Computed values

## BaNi3O4 [Cmmm], on the lattice of BaCu3O4
DFT (r2SCAN) results
remark: doubtful: the run may have ended in a false, metastable or unconverged electronic or spin state
wavenumber of the lowest-lying optical phonon at the Brillouin zone centre (negative if imaginary): -1029 cm⁻¹

## PdSnF6 [R-3, no. 148], +0.75% isotropic strain within the (0001) plane
PET-MAD-S 1.6 (machine-learned potential) results
wavenumber of the lowest-lying optical phonon at the Brillouin zone centre (negative if imaginary): -69.87 cm⁻¹

## SrCaMgBiSb [Cmc21, no. 36]
DFT (r2SCAN) results
wavenumber of the lowest-lying optical phonon at the Brillouin zone centre (negative if imaginary): 49.80 cm⁻¹
average κL at 300 K: 1.621 W/(m K)
average κL at 300 K (isotopically pure): 1.640 W/(m K)

## HgMg3S2Te2 [P3m1, no. 156]
DFT (r2SCAN) results
wavenumber of the lowest-lying optical phonon at the Brillouin zone centre (negative if imaginary): 23.92 cm⁻¹